DFT results

NdPdBi (F-43m) by r2SCAN+rVV10 (remark: 4f moments left out) -> net magnetization 0.0 μ_B/atom
CdGa4Sb4Se (R3m) by HSE06 -> net magnetization 0.0 μ_B/atom
LaCu3Cr4O12 (Im-3) by r2SCAN -> net magnetization 0.0 μ_B/atom
Na2Mn3O7 (P-1) by r2SCAN -> net magnetization 0.0 μ_B/atom
Al5Sb3Te3 (Pmm2) by r2SCANh -> net magnetization 0.0 μ_B/atom
AcRh2Sn2 (P4/nmm) by r2SCAN -> net magnetization 0.0 μ_B/atom
thortveitite-type Sc2Si2O7 by r2SCAN+rVV10 -> net magnetization 0.0 μ_B/atom
Ba2As2O7 (P-1) by r2SCAN -> net magnetization 0.0 μ_B/atom
Ba (Im-3m) by r2SCAN -> net magnetization 0.0 μ_B/atom
LiCaAl3N4 (I41/a) by r2SCAN -> net magnetization 0.0 μ_B/atom
Ca3SbBO3 (P63/mmc) by r2SCAN+rVV10 -> net magnetization 0.0 μ_B/atom
Cr3MnGa2 (P4mm) by r2SCAN (remark: the magnetic order is undecided) -> net magnetization 0.1 μ_B/atom